DFT results

ZrNi3 in Pm-3m, No. 221, with the lattice vectors of TiNi3 | AM05 | maximum site-projected spin moment 0.000 Bohr magnetons